Cs$_2$TlVSe$_4$ (cesium thallium vanadium selenide) in I-42m, no. 121, (100) surface, slab thickness = 12.7 Å | HSE | surface energy: 0.14 J/m²
Mg6Ag5Sn in C2/m, neutral Ag vacancy (site 3 of 3), 24-atom cell | HSE | density of states within about 0.4 eV of the Fermi level: 0.255 states/eV per atom